Calculated properties

formula & space group & functional & result \\
\hline
keatite (SiO2) & - & at 0 K, r2SCAN & largest clamped Pockels coefficient r 0.15 pm/V; largest clamped n³r over the permittivity along the field 0.11 pm/V; clamped n³r in the best direction 0.5 pm/V \\
NaScTi2O6 & R3 & PBE0 & formation energy -3.17 eV per atom \\